{"compound": "silver trifluoride", "space_group": "Im-3", "method": "r2SCAN", "bandgap pressure coefficient α_P [meV/GPa]": 207, "theoretical ∂E_g/∂(ln V) [eV]": -3.73, "theoretical dE_g^dir/d ln V [eV]": -1.74, "slope of ln(magnetic moment) vs. ln(volume)": -3.12, "modulus of hydrostatic compression [GPa]": 18.0}
{"compound": "As1 Cd1 F1 Mg1 O4", "space_group": "C2/c", "method": "r2SCAN", "m_e* along b [m₀]": 0.34, "conduction-band effective mass at 12° from the a axis [m₀]": 0.37, "electron effective mass at 12° from the normal to the ab plane [m₀]": 0.40}
{"compound": "C10H12CdN10O4S2", "space_group": "P21/c", "method": "r2SCAN+rVV10", "Pugh's ratio B/G": 2.27, "speed of longitudinal sound waves [km/s]": 3.87, "speed of sound (transverse waves) [km/s]": 2.04, "average elastic wave velocity v_m [km/s]": 2.28, "Debye temp. [K]": 304, "minimal lattice thermal conductivity (k_min) [W/mK]": 0.89}
{"compound": "CsPbAsCl6", "space_group": "P312", "method": "r2SCAN+rVV10", "convex hull distance ΔE_hull [meV atom⁻¹]": 119, "cohesive energy per atom [eV/atom]": 2.98, "mass per unit volume [g cm⁻³]": 3.26, "ΔH_f (incl. SOC) [eV/atom]": -1.301}
{"compound": "Au2 Cu1 La1", "space_group": "C2/c", "method": "r2SCAN", "La 5d projected DOS at the Fermi level (states/eV per La atom)": 1.01, "La 4f projected DOS at the Fermi level (states/eV per La atom)": 0.11, "Cu 3d projected DOS at the Fermi level (states/eV per Cu atom)": 0.12, "Au 5d projected DOS at the Fermi level (states/eV per Au atom)": 0.063}
{"compound": "B1 Ba1 Cu1 S3", "space_group": "C2/m", "method": "r2SCAN", "formation energy per atom [eV/atom]": -1.1}
{"compound": "Al1 Pd12 Sn3", "space_group": "P4/mmm", "method": "r2SCAN", "formation energy per atom [eV/atom]": -0.5}
{"compound": "Be3Mn4Si3O12Te", "space_group": "P-43n", "method": "r2SCAN+U", "shortest Be–O distance [angstrom]": 1.63, "shortest Si–O distance [angstrom]": 1.63, "shortest Mn–O distance [angstrom]": 2.08, "shortest Mn–Te distance [angstrom]": 2.75}
{"compound": "Au3 Ga1 Sr2", "space_group": "Fmmm", "method": "r2SCAN", "real part of the dielectric constant at a wavelength of 633 nm": -9.1, "imaginary part of the dielectric function at 633 nm": 14}
{"compound": "TiCl2", "space_group": "Pc", "method": "r2SCAN+U+rVV10", "atomic volume [Å³ per atom]": 22}
{"compound": "Br7 Cs2 Fe2", "space_group": "Cm", "method": "r2SCAN+U+rVV10", "effective mass of holes at 4° to the c-axis [m₀]": 42}
{"compound": "Ag1 N1 Y3", "space_group": "Imma", "method": "r2SCAN", "ρλ along the worst axis [×10⁻¹⁶ Ω m²]": 27.6}
{"compound": "Ag2 Ba1 Cu1 O8 V2", "space_group": "P-1", "method": "r2SCAN", "average Bader volume of Ag [Å3]": 18.0, "average Bader volume of Ba [Å3]": 23.2, "average Bader volume of Cu [Å3]": 9.5, "average Bader volume of V [Å3]": 7.3, "average Bader volume of O [Å3]": 13.5}
{"compound": "Ca2 N3 Ta1", "space_group": "Cmc21", "method": "r2SCAN", "occupation n_5d per Ta atom": 2.8, "band center ε_5d − E_VBM of occupied Ta states [eV]": -3.21, "occupation n_2p per N atom": 4.4, "band center ε_2p − E_VBM of occupied N states [eV]": -2.15}
{"compound": "Ni1 Sc1 Si2", "space_group": "Cmcm", "method": "r2SCAN", "CIE 1976 lightness": 76, "a*": -3, "CIELAB b* (+ yellow, − blue)": 1, "colour coordinate C* (CIELAB)": 3}
{"compound": "MnAu8Al2", "space_group": "P-1", "method": "r2SCAN", "Mn 3d projected DOS at the Fermi level (states/eV per Mn atom)": 0.23, "Au 5d projected DOS at the Fermi level (states/eV per Au atom)": 0.065, "Al 3p projected DOS at the Fermi level (states/eV per Al atom)": 0.33}
{"compound": "C7H4ONBr", "space_group": "P21", "method": "r2SCAN+rVV10", "occupation n_2p per C atom": 2.7, "band center ε_2p − E_VBM of occupied C states [eV]": -5.17, "occupation n_1s per H atom": 0.7, "band center ε_1s − E_VBM of occupied H states [eV]": -6.45, "occupation n_2p per O atom": 3.9, "band center ε_2p − E_VBM of occupied O states [eV]": -5.75}
{"compound": "manganese(III) oxide", "space_group": "P-1", "method": "r2SCAN+U", "shortest Mn–O distance [angstrom]": 1.89}
{"compound": "Ca1 Cu6 Ni6", "space_group": "Immm", "method": "r2SCAN", "ħω_p (intraband, unscreened) [eV]": 3.99, "smallest principal value of unscreened ħω_p [eV]": 3.35, "energy of the lowest plasmon mode [eV]": 8.87, "−ε′/ε″ (633 nm)": 0.36, "solar-weighted absorptance of an optically thick sample [%]": 36, "light transmittance τ_v of a 10 nm layer [%]": 26}
{"compound": "Au1 In2 Mg4", "space_group": "I4/mmm", "method": "r2SCAN", "atomic volume [Å³ per atom]": 22}
{"compound": "Cl9 Cs3 Li2 Pu1", "space_group": "P-3m1", "method": "r2SCAN+rVV10", "DOS effective mass m_d* of the conduction band [m₀]": 6.9, "N_C (300 K) [cm^-3]": 4.6e+20, "E(next same-spin CB) − E(lowest CB) [eV]": 0.19, "spin splitting between the conduction band edges [eV]": 1.07, "hole effective mass m_p* [m₀]": 2.9, "DOS effective mass m*_DOS (holes) [m₀]": 6.7}
{"compound": "MnFe6Co", "space_group": "R-3m", "method": "r2SCAN", "slope of ln(magnetic moment) vs. ln(volume)": 0.43, "modulus of hydrostatic compression [GPa]": 173}
{"compound": "Cu2MgSiSe2S2", "space_group": "C2", "method": "r2SCAN", "Pugh's ratio B/G": 2.53, "speed of longitudinal sound waves [km/s]": 5.21, "speed of sound (transverse waves) [km/s]": 2.65, "average elastic wave velocity v_m [km/s]": 2.97, "Debye temp. [K]": 325, "minimal lattice thermal conductivity (k_min) [W/mK]": 0.79}
{"compound": "Cs2 I6 Li2 Sn1", "space_group": "C2/m", "method": "r2SCAN+rVV10", "atomic volume [Å³ per atom]": 44}